Simulation summary

| formula | symmetry | case | theory | remark | result |
|---|---|---|---|---|---|
| α-SnS | Pnma | -3% biaxial strain in the (001) plane | HISS | without LO-TO splitting | highest-frequency Γ mode without LO–TO splitting 315 cm⁻¹ |
| triclinic ZnP | P-1 | - | LDA | - | calculated band gap 0.00 eV |
| cubic Pb3InO | Pm-3m | - | PBEsol | - | min. optical phonon freq. at Γ (imag. as negative) 37.69 cm⁻¹ |
| trigonal In5AlP4As2 | P3m1 | (0001) in-plane biaxial strain of +0.8% | GFN1-xTB (tight binding) | - | strain energy 1.188 meV/atom; average in-plane stress (tensile positive) 0.909 GPa |
| monoclinic LaAg3Ga | Cm | - | PBEsol | - | a-axis length 7.679 Å; cell parameter along the b axis 6.512 Å; lattice parameter c 5.037 Å; mass density 8.590 g/cm^3; nearest-neighbor distance averaged over all atoms 2.683 Å; lattice angle β of the conventional cell 125.2 degrees |
| MnPtCl6 | R-3 | - | PBEsol | - | total magnetic moment per atom 0.00 μB/atom |
| NaLiSc2Te4 | I-4 | - | r2SCAN+D3(BJ) | - | V/N 35.5 Å^3/atom |
| SrCu2O3 | Cmmm | at 5 GPa | PBEsol | - | V/N 12.3 Å^3/atom |
| tetragonal Ta4WCr | P4/mmm | - | MS1 | - | density of states within about 0.4 eV of the Fermi energy 0.991 states/eV per atom |
| rhombohedral CaZnSe2 | R-3m | - | LDA | without LO-TO splitting | highest-frequency Γ mode without LO–TO splitting 225 cm⁻¹ |
| Rb3AuSeS | R3c | on the lattice of K3AuSeS | PBEsol | - | total (electronic + ionic) dielectric constant 6.0 |
| orthorhombic Ti3VNiZn | Imm2 | - | r2SCAN | - | density of states within about 0.4 eV of the Fermi energy 0.918 states/eV per atom; highest Gamma-point phonon wavenumber of the calculated cell 313.9 cm⁻¹ |
| orthorhombic LiAgSe | Cmme | - | MACE-MPA-0 (machine-learned potential) | - | min. optical phonon freq. at Γ (imag. as negative) 25.61 cm⁻¹ |
| hexagonal PrAuPb | P6_3mc | - | HSE06 | - | density of states within about 0.2 eV of the Fermi energy 0.106 states/eV per atom; spin polarization near the Fermi level 67.28 %; largest atomic spin magnetic moment 2.020 μ_B |
| rhombohedral NbZrCN | R3m | - | HSE06 | - | min. optical phonon freq. at Γ (imag. as negative) 156.5 cm⁻¹ |
| monoclinic Mg4Cu3AgAl4 | P2/m | - | r2SCAN | - | density of states within about 0.4 eV of the Fermi energy 0.240 states/eV per atom; highest Gamma-point phonon wavenumber of the calculated cell 433.9 cm⁻¹; MgCuAl–MgAgAl mixing energy (Imma endmembers as reference) 5.605 meV/atom |